| formula | symmetry | case | functional | remark | defect formation energy [eV] |
|---|---|---|---|---|---|
| Nb₂TiC₃ | C2/m | neutral vacancy on the niobium sublattice (V_{Nb}) (site 3 of 3), 36-atom supercell, elemental reference states | DFT (PBEsol) | - | 5.96 |
| Ti₂ZnO | P2₁/m | neutral vacancy on the zinc sublattice (V_{Zn}), 32-atom supercell, elemental reference states | PET-OMAD-S (machine-learned potential) | - | 1.78 |
| Nb₁₀Si₆C | P3̄1m | neutral vacancy on the niobium sublattice (V_{Nb}) (site 2 of 3), 34-atom supercell, elemental reference states | DFT (PBEsol) | - | 1.93 |
| LaRhIn | P31m | neutral vacancy on the indium sublattice (V_{In}), 27-atom supercell, elemental reference states | DFT (PBEsol) | - | 2.00 |
| La2Au3Al4Ge | P-4m2 | neutral Al vacancy (site 2 of 3), 30-atom cell, from the pure elements | HSE06 hybrid DFT | doubtful: it includes the strain energy of another functional's geometry | 2.30 |
| Mg2Rh3Ge2 | R-3m | neutral Ge-on-Rh antisite (14-fold site), 28-atom cell, from the pure elements | r2SCAN meta-GGA | - | 1.95 |
| SnGe₃Te₄ | Pm | neutral tellurium-on-germanium antisite (Te_{Ge}) (site 2 of 3), 32-atom supercell, elemental reference states | r2SCAN+SOC | doubtful: it includes the strain energy of another functional's geometry | 1.00 |
| Fe₃GeTe₂ | P6₃/mmc | neutral vacancy on the iron sublattice (V_{Fe}) (10-fold site), 36-atom supercell, elemental reference states | N12 | doubtful: it includes the strain energy of another functional's geometry | 0.88 |
| AgCuS | Cmcm | neutral copper-on-silver antisite (Cu_{Ag}), 24-atom supercell, elemental reference states | GAM | - | 0.06 |
| InGa₄P₃As₂ | I4̄m2 | neutral native phosphorus interstitial (Pᵢ), 30-atom supercell, elemental reference states | HSE06 hybrid DFT | doubtful: it includes the strain energy of another functional's geometry | 3.57 |
| Ga₆Ge₅ | R3̄c | neutral germanium-on-gallium antisite (Ge_{Ga}), 44-atom simulation cell, Ga-rich chemical potentials | HSE06 hybrid DFT | doubtful: it includes the strain energy of another functional's geometry | 0.74 |
| TiVWSi₆ | P2 | neutral vacancy on the tungsten sublattice (v_{W}), 36-atom supercell, elemental reference states | HSE06 hybrid DFT | doubtful: it includes the strain energy of another functional's geometry | 3.42 |
| HfSnS₂Te₂ | P3̄m1 | neutral vacancy on the sulfur sublattice (V_{S}), 24-atom supercell, elemental reference states | r2SCAN+D3(BJ) | - | 2.05 |
| MnZnCr₄S₈ | F4̄3m | neutral vacancy on the sulfur sublattice (V_{S}) (next to 3 Cr and 1 Zn), 28-atom supercell, elemental reference states | DFT (PBEsol) | - | 3.50 |
| CaPdIn5 | P4/mmm | neutral Ca vacancy, 28-atom cell, from the pure elements | HSE06 hybrid DFT | doubtful: it includes the strain energy of another functional's geometry | 1.88 |
| Ag₂SnSb | P2₁/m | neutral silver-on-tin antisite (Ag_{Sn}), 32-atom supercell, elemental reference states | rev-vdW-DF2 | doubtful: it includes the strain energy of another functional's geometry | 0.38 |
| Ta₆CoSn₂ | P31m | neutral hydrogen interstitial defect (Hᵢ), 27-atom supercell, elemental reference states | DFT-LDA | doubtful: it includes the strain energy of another functional's geometry | -0.60 |
| Ca₃SiO₅ | P6₃mc | neutral vacancy on the silicon sublattice (V_{Si}), 36-atom supercell, elemental reference states | r2SCAN meta-GGA | doubtful: the cell isn't fully relaxed | 14.62 |
| Na₂MnSnO₄ | P2/m | neutral vacancy on the oxygen sublattice (V_{O}) (next to 1 Mn, 3 Na and 2 Sn), 32-atom supercell, elemental reference states | N12 | doubtful: it includes the strain energy of another functional's geometry | 4.12 |
| Cu₂Sb₂Se₅ | - | neutral vacancy on the selenium sublattice (V_{Se}) (next to 2 Cu) in a sheet, 36-atom supercell, elemental reference states | PET-OMat-S (machine-learned potential) | - | 0.29 |
| Ba₂Mg₃AlGe₄ | P4̄m2 | neutral native barium interstitial (Baᵢ), 30-atom supercell, elemental reference states | optB88-vdW | doubtful: it includes the strain energy of another functional's geometry | 4.21 |
| Al₆BP₇ | R3m | neutral vacancy on the phosphorus sublattice (V_{P}) (site 6 of 7), 42-atom supercell, elemental reference states | PET-OMat-S (machine-learned potential) | - | 3.72 |
| LaBiRu₂O₆ | R3 | neutral vacancy on the ruthenium sublattice (V_{Ru}) (site 2 of 2), 30-atom supercell, elemental reference states | TM | doubtful: it includes the strain energy of another functional's geometry | -0.19 |
| Pd₅Au₂Ag | Pbam | neutral vacancy on the gold sublattice (V_{Au}), 32-atom supercell, elemental reference states | DFT (PBEsol) | - | 1.81 |